## SnGeSeTe (space group R3m), (11-20) surface, 8.3 Å film
GGA-PBEsol results
mean nearest-neighbor separation: 2.679 angstrom
film thickness measured between the outermost atomic centers: 6.446 angstrom
shortest interatomic contact: 2.585 angstrom